Calculated properties

Within r2SCAN ΔSCF on r2SCAN+rVV10 geometries, a surface F atom (bonded to Al; 0.4 Å above the adsorbate-free surface's top heavy atom) beside intact adsorbed ClF3 on amorphous Al2O3 with 7.2 F atoms/nm² (coverage 0.90 per nm²) (remark: its lab check passed, but had no case like this; one small patch, and a learned potential made the glass; the surface is metastable, as it has a lower form; partly dissociated, with a bond stretched by over 18%; a bond of the surface opens) is found to have an EB(F 1s) (adsorbate-free surface E_vac = 0, calibrated to one experimental line) of 692.18 eV.